First-principles data

hexagonal La2O3 [#164], O(i)-Hf(La) complex, charge 0, spin 1/2, about Cs symmetry, nucleus: La with 7 O at 2.28 to 2.78 Å, 5.49 Å from the atom with the most spin; HSE06 (remark: this charge is never the stable one); site spin magnetisation (Voronoi-cell integration): 0.001 electrons
aqueous cleavage of the Si-Sb bond of SiH2(OH)-SbH2 (a cluster model of antimony-doped silicon) by OH⁻ with N(CH3)4⁺, adduct-free direct pathway, 1 M etchant as a preformed complex, 3 added explicit waters; ωB97M-V/C-PCM//B3LYP-D4 (remark: this method missed its lab check); Gibbs free energy barrier at 25 °C (largest rise from the reactants or any preceding minimum): 45.9 kJ mol⁻¹; decadic logarithm of the Eyring–Polanyi rate per bond in s⁻¹ at 25 °C with the pre-formed etchant complex at 1 mol dm⁻³: 4.8